TlGeSbCl$_{6}$ (P312); DFT-PBEsol; hole effective mass m$_{h}$* harmonically averaged over directions: 0.651 mₑ; isotropic shear modulus μ (Hill approximation): 5.06 GPa; E$_{Hill}$: 13.80 GPa; elastic tensor component C$_{11}$: 29.58 GPa; elastic tensor component C$_{12}$: 20.12 GPa
CsLiCdSe2 (I-4m2); MN15-L; hole effective mass m$_{h}$* harmonically averaged over directions: 0.764 mₑ
ordered CdAs$_{0.75}$P$_{1.25}$ (P2); DFT-PBEsol (remark: doubtful); hole effective mass m$_{h}$* harmonically averaged over directions: 0.195 mₑ
Ca2Zn3O5 (R3m); DFT-r2SCAN; hole effective mass m$_{h}$* harmonically averaged over directions: 1.121 mₑ